Computed values

AlGaSb2 in P-4m2, #115, interstitial Co (Co(i)), chemically ordered alloy by r2SCAN+rVV10 → Q_Bader(Co), q = +1 0.20 e, Q_Bader(Co), q = 0 -0.11 e